At the r2SCAN meta-GGA level, Au2CaBa3O4Cl2 in Pm, no. 6 shows a G_VRH of 15.14 GPa, a polycrystalline Young's modulus (Hill) of 41.07 GPa, an energy relative to the composition-weighted average of Ba2AuO2Cl and Ca2AuO2Cl in their R-3m forms of 28.20 meV per atom, a Poisson's ratio νH in the Hill approximation of 0.356, a longitudinal acoustic velocity (polycrystalline average) of 3.475 km s⁻¹ and a polycrystalline shear wave velocity of 1.641 km s⁻¹.
At the HSE06 hybrid DFT level, AgHg2AlTe4 in I-42m shows a G_VRH of 16.77 GPa, a polycrystalline Young's modulus (Hill) of 44.46 GPa, an elastic modulus C11 of 56.88 GPa, an elastic modulus C12 of 35.09 GPa, an elastic modulus C13 of 36.09 GPa and an elastic modulus C33 of 55.00 GPa.
At the SevenNet-0 (machine-learned potential) level, In5N2PAs2 in Imm2, no. 44 shows a G_VRH of 19.97 GPa, a polycrystalline Young's modulus (Hill) of 54.16 GPa, a Poisson's ratio νH in the Hill approximation of 0.356, a Vickers hardness HV from an empirical formula of 3.015 GPa, a longitudinal acoustic velocity (polycrystalline average) of 3.937 km s⁻¹ and a polycrystalline shear wave velocity of 1.861 km s⁻¹.
At the MACE-MPA-0 (machine-learned potential) level, ordered GeTe0.5S1.5 in C2, no. 5 shows a G_VRH of 12.60 GPa, a polycrystalline Young's modulus (Hill) of 31.49 GPa, a max. Γ phonon freq. (computed cell) of 350.8 cm⁻¹, an energy relative to the composition-weighted average of GeS2 and GeTe2 in their I-42d forms of 5.125 meV per atom, a Poisson's ratio νH in the Hill approximation of 0.250 and a longitudinal acoustic velocity (polycrystalline average) of 3.220 km s⁻¹.
According to EAM (force field), Ta2WCo9 in P-3m1 has a G_VRH of 61.50 GPa, a polycrystalline Young's modulus (Hill) of 168.5 GPa, an elastic modulus C11 of 342.7 GPa, an elastic modulus C12 of 168.8 GPa, an elastic modulus C13 of 136.0 GPa and an elastic modulus C33 of 370.4 GPa.
At the PET-OMAD-S (machine-learned potential) level, Zn2ScLa in P4/mmm, no. 123 shows a G_VRH of 21.63 GPa, a polycrystalline Young's modulus (Hill) of 58.03 GPa, an elastic modulus C11 of 66.96 GPa, an elastic modulus C12 of 56.19 GPa, an elastic modulus C13 of 54.76 GPa and an elastic modulus C33 of 89.72 GPa.
At the GGA-PBEsol level, TlMgCsTe2 in C2/m, no. 12 shows a G_VRH of 6.90 GPa, a polycrystalline Young's modulus (Hill) of 17.77 GPa, a Poisson's ratio νH in the Hill approximation of 0.288, a longitudinal acoustic velocity (polycrystalline average) of 2.103 km s⁻¹, a polycrystalline shear wave velocity of 1.147 km s⁻¹ and a Debye temperature (elastic) of 112.3 K.
At the MACE-MPA-0 (machine-learned potential) level, Pt4RhV3 in Amm2, no. 38 shows a G_VRH of 87.10 GPa, a polycrystalline Young's modulus (Hill) of 231.1 GPa, a max. Γ phonon freq. (computed cell) of 201.6 cm⁻¹, an energy relative to the composition-weighted average of V3Rh5 and V3Pt5 in their Amm2 forms of -27.21 meV per atom, a Poisson's ratio νH in the Hill approximation of 0.327 and a longitudinal acoustic velocity (polycrystalline average) of 4.767 km s⁻¹.